Computed values

According to PBEsol, the (110) surface of Sc3Se2S2 (C2/m) (3.5 Å film) has a surface energy per unit area of 0.88 J m⁻².
According to r2SCAN, Y₂OS₂(001) (P2₁/c, #14) (t_film = 13.4 Å) has a calculated direct gap Eg,dir of 2.982 eV.
According to r2SCAN+rVV10, Zr₆MnIn₂ (P6̄2m, #189) has an electronic DOS in a window of about ±0.4 eV centered on the Fermi energy of 1.024 states/eV per atom.
At the HSE06+D3(BJ) level, an isolated sheet of Nb₂Mo₃S₇Se₃ (Cm, #8) (1 monolayer) (remark: doubtful: it includes the strain energy of another functional's geometry) shows an E_f of -0.90 eV atom⁻¹.